Relaxed structures from a DFT study of F on C's site next to Ti on Si's site in SiC (P63mc); 4H polytype, on the C site with 4 Si at 1.88 to 1.90 Å and the Si site with 4 C at 1.88 to 1.89 Å

They can include metastable forms, forms that only their symmetry keeps from distorting, and reference structures, such as a clean host or a free molecule. Many lattices were held, and may come from another functional. Learned potentials proposed many of the starting structures, and made any amorphous part.

A supercell with the defect (79 C, 1 F, 79 Si and 1 Ti atoms, charge +1), relaxed in r2SCAN:
160
Lattice="-6.1558 10.6622 0 7.6948 -2.6655 -10.0772 -12.3116 -5.3311 0" pbc="T T T"
Si -4.618 -7.992 -10.076
Si -0.017 -5.33 -10.066
Si -1.541 -2.667 -10.07
Si 1.54 -2.646 -10.065
Si 4.632 -2.629 -10.074
Si -3.086 -0.017 -10.065
Si 0.019 -0.009 -10.064
Si 1.582 2.66 -10.069
F -2.678 3.782 -10.058
Si 0.026 5.345 -10.058
Si -1.288 2.574 -9.932
Si -3.03 5.592 -9.934
C -6.153 -5.326 -8.195
C -3.074 -5.329 -8.193
C -7.687 -2.661 -8.193
C -4.612 -2.662 -8.193
C -1.536 -2.663 -8.186
C 1.539 -2.66 -8.182
C 4.621 -2.658 -8.19
C -9.226 0.003 -8.193
C -6.145 0.007 -8.205
C -3.073 0.002 -8.186
C 0.004 0 -8.181
C 3.075 0.004 -8.195
C -10.767 2.668 -8.191
C -7.683 2.671 -8.204
C -4.572 2.692 -8.228
C 1.553 2.665 -8.182
C -6.153 5.336 -8.187
C 0.011 5.336 -8.18
C -1.485 2.652 -8.12
C -3.062 5.382 -8.122
Si -4.614 -6.217 -7.566
Si -3.077 -3.553 -7.56
Si -0.004 -3.553 -7.551
Si -6.151 -3.55 -7.566
Si -7.684 -0.88 -7.565
Si -4.616 -0.886 -7.562
Si 1.54 -0.886 -7.553
Si 4.615 -0.881 -7.572
Si -9.222 1.78 -7.565
Si -6.119 1.798 -7.601
Si -3.081 1.781 -7.561
Si 3.093 1.78 -7.556
Si -7.694 4.442 -7.563
Si -4.617 4.438 -7.562
Si 0.009 7.119 -7.553
Si -1.54 -0.891 -7.549
Si 0.043 1.759 -7.504
Si 1.555 4.445 -7.55
Si -1.511 4.458 -7.519
Si -3.076 7.153 -7.51
C -7.718 -6.23 -5.695
C -9.232 -3.555 -5.664
C -6.16 -3.558 -5.673
C -3.081 -3.555 -5.666
C -10.771 -0.889 -5.659
C -7.692 -0.885 -5.672
C -4.62 -0.889 -5.669
C -1.542 -0.891 -5.657
C 1.528 -0.891 -5.664
C -12.314 1.778 -5.662
C -9.23 1.777 -5.672
C -6.151 1.78 -5.682
C -3.073 1.775 -5.661
C -10.78 4.441 -5.673
C -7.698 4.441 -5.669
C -4.618 4.446 -5.663
C -6.161 7.108 -5.659
C 0.012 1.772 -5.632
C -1.537 4.445 -5.644
C -3.086 7.116 -5.64
Si -6.185 -5.347 -5.086
Si -7.692 -2.66 -5.053
Si -6.155 0.005 -5.05
Si 3.067 -0.005 -5.054
Si -10.766 2.665 -5.052
Si -7.69 2.665 -5.051
Si -10.763 -2.664 -5.027
Si -4.62 -2.669 -5.05
Si -1.545 -2.669 -5.037
Si -12.306 0.003 -5.03
Si -9.229 0.002 -5.044
Si -3.082 -0.002 -5.041
Si -0.004 -0.007 -5.027
Si -4.617 2.664 -5.047
Si -1.538 2.662 -5.03
Si -9.241 5.331 -5.05
Si -6.16 5.329 -5.042
Si -3.085 5.331 -5.032
Si -4.628 7.999 -5.03
Si -1.545 7.997 -5.044
C -9.265 -5.342 -3.169
C -7.696 -2.66 -3.163
C -4.628 -2.678 -3.16
C -9.234 -0.001 -3.154
C -13.873 2.645 -3.164
C -10.767 2.66 -3.162
C -7.7 2.664 -3.151
C -4.622 2.661 -3.153
C -12.398 5.28 -3.221
C -9.25 5.327 -3.159
C -10.771 -2.666 -3.143
C -12.312 -0.001 -3.146
C -6.16 -0.006 -3.15
C -3.087 -0.01 -3.148
C -0.012 -0.008 -3.144
C -1.542 2.661 -3.146
C -6.168 5.327 -3.15
C -3.088 5.323 -3.149
C -7.706 7.989 -3.139
C -4.631 7.992 -3.146
Si -7.746 -4.439 -2.568
Si -12.331 3.506 -2.565
Si -10.871 6.163 -2.603
Si -10.787 -4.446 -2.52
Si -12.312 -1.779 -2.518
Si -9.233 -1.775 -2.52
Si -6.15 -1.789 -2.534
Si -3.093 -1.789 -2.531
Si -13.86 0.876 -2.521
Si -10.769 0.885 -2.521
Si -7.697 0.886 -2.528
Si -4.622 0.885 -2.526
Si -1.546 0.884 -2.521
Si -15.401 3.547 -2.528
Si -6.159 3.55 -2.527
Si -3.083 3.548 -2.521
Si -9.239 3.564 -2.534
Si -7.711 6.21 -2.53
Si -4.624 6.215 -2.522
Si -6.164 8.881 -2.515
C -12.313 3.443 -0.687
C -13.945 6.271 -0.689
C -10.786 -4.444 -0.628
C -12.306 -1.774 -0.626
C -9.23 -1.765 -0.624
C -6.135 -1.811 -0.617
C -13.856 0.874 -0.629
C -10.759 0.884 -0.625
C -7.696 0.888 -0.626
C -4.617 0.887 -0.626
C -1.534 0.896 -0.626
C -3.08 3.549 -0.626
C -15.392 3.551 -0.635
C -9.251 3.588 -0.616
C -6.156 3.555 -0.627
C -7.667 6.229 -0.619
C -4.606 6.221 -0.627
C -9.211 8.902 -0.622
C -6.152 8.887 -0.621
Ti -12.202 5.391 -0.346
Si -13.845 -2.657 -0.003
Si -10.771 -2.666 -0.003
Si -12.31 0.001 -0.003
Si -16.923 2.666 -0.001
Si -13.862 2.651 -0.011
Si -4.615 2.667 -0.002
Si -15.405 5.326 -0.011
Si -3.072 5.323 -0.002
